Computed values

A Zn atom (bonded to 4 O; 3.48 Å from the defect) at an O vacancy holding two H (charge 0; as two H on metals; the missing O was bonded to 2 In and 1 Ga; nearest metals Ga at 1.9 Å, In at 2.0 Å, In at 2.5 Å, Zn at 3.1 Å and Ga at 3.4 Å) in amorphous InGaZnO4 (cooled at 3 K/ps) was studied in HSE06 on r2SCAN geometries (remark: such values missed their lab check; a learned potential made the glass; the sign means little, as η is near 1), where its quadrupole coupling C_Q of ⁶⁷Zn equals -21.5 MHz.